When the (10-11) Li6O6U surface (space group R-3m) (15.5 Å thick film) is calculated with HSEsol, the theoretical E_g is 4.13 eV. When the (10-10) AgIn surface (space group P6/mmm) (8.2 Å thick film) is calculated with DFT-PBEsol (remark: doubtful), the electron work function is 4.17 eV. We ran PET-MAD-S 1.6 (machine-learned potential) on a neutral C interstitial in C6Ta2WZr3 (space group P1) (36-atom supercell, elemental reference states) and found that its defect formation energy is 4.23 eV. We ran DFT (r2SCAN) on PdTl2 (space group I4/mcm) and found that its near-Fermi-level density of states (DOS, window half-width ≈ 0.2 eV) is 0.401 states/eV per atom. We ran hybrid DFT (HSE06) on Ga substituting for Si (site 3 of 3) in Sr2MnPt3Si4 (space group P-4m2) (12.5% Ga) and found that its near-Fermi-level density of states (DOS, window half-width ≈ 0.4 eV) is 0.360 states/eV per atom, its spin polarization near the Fermi level is 5.30 %, its total magnetization of the cell is 7.416 μ_B and its maximum local spin moment is 4.146 μ_B. We ran hybrid DFT (HSE06) on Lu substituting for La in LaYIrZn (space group F-43m) (1 in 8) and found that its near-Fermi-level density of states (DOS, window half-width ≈ 0.4 eV) is 0.449 states/eV per atom. When a neutral As antisite on the Mn site in AsMnRb (space group P4/nmm) (periodic cell with 24 atoms) is calculated with hybrid DFT (HSE06), the near-Fermi-level density of states (DOS, window half-width ≈ 0.4 eV) is 0.189 states/eV per atom, the spin polarization near the Fermi level is -15.04 %, the total magnetization of the cell is 5.317 μ_B and the maximum local spin moment is 4.155 μ_B. We ran SevenNet-l3i5+D3(BJ) (machine-learned potential) on the (001) LaO3Sc surface (space group P21/m) (6.4 Å thick film) and found that its surface energy σ is 0.79 J m-2. When a neutral As vacancy (site 2 of 2) in Ga6AlP5As2 (space group Cm) (42-atom cell) is calculated with DFT-PBEsol, the theoretical widest DOS gap near the Fermi level E_F is 0.784 eV and the theoretical E_LUMO − E_HOMO is 0.000 eV. When AgAl4CuNi6 (space group I4/mmm) is calculated with DFT-PBEsol, the bulk modulus B is 173 GPa. We ran DFT-PBEsol on a Co-on-Pt substitution in Al3NiPt (space group P3m1) (1 of 6 replaced) and found that its near-Fermi-level density of states (DOS, window half-width ≈ 0.4 eV) is 0.268 states/eV per atom. When the (010) C3Cr2Y2 surface (space group C2/m) (5.0 Å thick film) is calculated with DFT-PBEsol, the theoretical E_g is 0.00 eV.